Simulation summary

Hf₃Sn₅C₄S₂O₂ [Pm]
functional: MACE-MPA-0 (machine-learned potential)
remark: doubtful: it relaxed to a cell whose proportions differ from the given one's by over 8%; without LO-TO splitting
highest phonon wavenumber at q = 0 (without LO–TO splitting): 646 cm⁻¹

Nb₆Au₇ intermetallic [R3̄m]
functional: PET-OMat-S (machine-learned potential)
remark: without LO-TO splitting
highest phonon wavenumber at q = 0 (without LO–TO splitting): 244 cm⁻¹